DFT results

- Ti$_{3}$Ta$_{2}$Ge$_{3}$ in P6$_{3}$/mcm, V$_{Ti}$ (q = 0) center, supercell size: 32 atoms: PBEsol density of states N(E) averaged over approximately E$_{F}$ ± 0.4 eV 0.624 states/eV per atom
- Ga$_{6}$Te$_{5}$Se, two-dimensional structure: LDA (remark: doubtful) valence band maximum below the vacuum level 5.32 eV
- RbK2H2F in I4/mmm, (001) surface, 8.4 Å film: LDA valence band maximum below the vacuum level 4.16 eV
- NiCu$_{7}$Zn$_{4}$ in P$\bar{1}$: PBEsol density of states N(E) averaged over approximately E$_{F}$ ± 0.4 eV 0.338 states/eV per atom
- Y$_{2}$Pt$_{3}$AlSi$_{4}$ in P$\bar{4}$m2, Lu$_{Y}$ center, site fraction 1/8: optB86b-vdW density of states N(E) averaged over approximately E$_{F}$ ± 0.4 eV 0.277 states/eV per atom
- trinickel carbide in R$\bar{3}$c: r2SCAN+rVV10 density of states N(E) averaged over approximately E$_{F}$ ± 0.4 eV 0.579 states/eV per atom
- SrLaIr in P3m1, Y$_{La}$ center, site fraction 1/9: vdW-DF-cx density of states N(E) averaged over approximately E$_{F}$ ± 0.4 eV 0.490 states/eV per atom
- Mg$_{5}$Ta$_{3}$N$_{8}$ in R$\bar{3}$m, V$_{N}$ (q = 0) center (next to 3 Mg and 3 Ta), supercell size: 32 atoms: HSE06 density of states N(E) averaged over approximately E$_{F}$ ± 0.4 eV 0.150 states/eV per atom
- Ti$_{2}$NbCN$_{2}$ (110) surface in I4mm, film thickness 10.7 Å: HSE06 (remark: doubtful: it includes the strain energy of another functional's geometry) surface energy γ 1.48 J m⁻²
- Ti$_{2}$Ir$_{2}$Co$_{2}$GaAl in P$\bar{4}$m2, Mg$_{Ti}$ center (site 1 of 2), site fraction 1/8: r2SCAN density of states N(E) averaged over approximately E$_{F}$ ± 0.4 eV 0.309 states/eV per atom, spin polarization P close to the Fermi level 65.32 %, total magnetization of the cell 6.086 μ_B, maximum atom-resolved spin moment 1.226 μ_B
- CoAl$_{3}$ in P4$_{2}$/mnm: r2SCAN density of states N(E) averaged over approximately E$_{F}$ ± 0.4 eV 0.297 states/eV per atom
- TaMnPt$_{2}$ in P4/mmm, Hf$_{Ta}$ center, site fraction 1/8: optB86b-vdW (remark: doubtful: the average over energy may be far from the value at the Fermi level itself, and can even change the other way) density of states N(E) averaged over approximately E$_{F}$ ± 0.4 eV 0.487 states/eV per atom, spin polarization P close to the Fermi level -52.78 %
- Sr$_{3}$OsO$_{6}$ in P$\bar{1}$, V$_{Sr}$ (q = 0) center (5-fold site), supercell size: 30 atoms: r2SCAN spin polarization P close to the Fermi level 89.58 %, total magnetization of the cell 4 μ_B, maximum atom-resolved spin moment 0.791 μ_B
- Ba$_{5}$SrMg$_{4}$ in P4/mmm, Y$_{Ba}$ center (4-fold site), site fraction 1/20: PET-OMAD-S (machine-learned potential) substitution energy 0.53 eV
- NbRhAs2 in Pnma: mBEEF (remark: doubtful: it includes the strain energy of another functional's geometry) ΔH$_{f}$ -0.69 eV per atom
- Ti$_{4}$V$_{2}$C$_{3}$N$_{3}$ in P3m1: HSE06 elastic stiffness constant C$_{33}$ 580.2 GPa, elastic stiffness constant C$_{44}$ 224.7 GPa, Poisson's ratio (Voigt–Reuss–Hill average) 0.213
- Ba$_{2}$Au$_{5}$Sb$_{2}$As in P$\bar{4}$m2: r2SCAN (remark: doubtful: the cell and its end members may not have kept one structure) energy of mixing ΔE$_{mix}$ (reference states: Ba$_{2}$Au$_{5}$As$_{3}$ and Ba$_{2}$Au$_{5}$Sb$_{3}$, both in space group P$\bar{4}$m2) -37.26 meV/atom
- ScNi$_{2}$B in P3$_{2}$12, Cu$_{Ni}$ center, site fraction 1/18: r2SCAN+rVV10 substitution energy 0.82 eV
- In2Ga3Sb5 in F222, As substituting for Sb (next to 4 Ga and 2 Sb), 1 in 15: AM05 density of states N(E) averaged over approximately E$_{F}$ ± 0.4 eV 0.411 states/eV per atom
- Sr$_{3}$Cu$_{2}$In$_{4}$ in C2/m: HSE06 calculated E$_{g}$ 0.00 eV
- MnNi$_{4}$Ge, (100)-cut slab, film thickness ~11 Å, plane indexed on the ordered lattice, Au replacing the outermost Ni atoms: r2SCAN net magnetic moment μ 0.75 Bohr magnetons per atom
- CaYCu$_{2}$Ga$_{4}$ in Amm2: SevenNet-0 (machine-learned potential) ΔH$_{f}$ -0.48 eV per atom
- MgTi$_{3}$C in Pm$\bar{3}$m, In$_{Mg}$ center, site fraction 1/8: r2SCAN lattice parameter a 4.244 Å, average bond length at the dopant site (12 nearest neighbors) 2.997 Å, relative change in volume per atom -0.188 %
- SrRuRhP$_{2}$ (100) surface in I$\bar{4}$m2, film thickness 3.9 Å: r2SCAN+SOC (remark: doubtful) density of states N(E) averaged over approximately E$_{F}$ ± 0.2 eV 0.613 states/eV per atom
- MgZrSb$_{2}$ (10$\bar{1}$0) surface in P$\bar{3}$m1, film thickness 3.5 Å: PBEsol density of states N(E) averaged over approximately E$_{F}$ ± 0.2 eV 0.698 states/eV per atom
- aluminium, (10$\bar{1}$1)-cut slab, ≈11 Å thick, Al → Co substitution at the outermost Al sites: HSE06 density of states N(E) averaged over approximately E$_{F}$ ± 0.2 eV 0.323 states/eV per atom
- Cd$_{2}$SnGeP$_{3}$As in P1: HSE06 (remark: doubtful: it includes the strain energy of another functional's geometry) energy of mixing ΔE$_{mix}$ (reference states: Cd$_{2}$Ge$_{2}$P$_{3}$As and Cd$_{2}$Sn$_{2}$P$_{3}$As, both in space group C2) 3.514 meV/atom
- Hf$_{4}$NiPtSi$_{6}$ in Fmm2: HSE06 (remark: doubtful: it includes the strain energy of another functional's geometry) ΔH$_{f}$ -0.75 eV per atom
- IrAuSn4 in P4/mmm, (101) surface, 15.0 Å film: r2SCAN density of states N(E) averaged over approximately E$_{F}$ ± 0.2 eV 0.378 states/eV per atom
- Ca$_{3}$PdNi in P2$_{1}$/m: optB88-vdW density of states N(E) averaged over approximately E$_{F}$ ± 0.2 eV 0.523 states/eV per atom
- NbV$_{5}$Ni$_{2}$ in P$\bar{4}$m2: PBEsol density of states N(E) averaged over approximately E$_{F}$ ± 0.4 eV 1.309 states/eV per atom, shear modulus (VRH average) 96.41 GPa, Hill-averaged Young's modulus 251.1 GPa, highest Gamma-point phonon wavenumber of the calculated cell 341.5 cm-1, energy of mixing ΔE$_{mix}$ (reference states: V$_{3}$Ni and Nb$_{3}$Ni, both in space group Pm$\bar{3}$n) 31.83 meV/atom, Poisson's ratio (Voigt–Reuss–Hill average) 0.302
- Hf$_{2}$CN in R3m: OFR2 density of states N(E) averaged over approximately E$_{F}$ ± 0.4 eV 0.320 states/eV per atom